{"formula": "h-boron nitride", "sg": "P6_3/mmc, hexagonal", "case": "carbon-hydrogen pair (C_B–H_i), at the measured lattice, charge +1, spin 1/2, about C3v symmetry, nucleus: B with 3 N at 1.44 to 1.46 Å, 4.59 Å from the atom with the most spin, mean of 3 alike", "xc": "r2SCAN on HSE06 geometries", "remark": "this charge is never the stable one; in a test radical the isotropic part was over 25% off the all-electron value", "isotropic ¹¹B hyperfine coupling constant [MHz]": -1.75, "¹¹B anisotropic hyperfine constant b (A∥ = a + 2b) [MHz]": 0.35}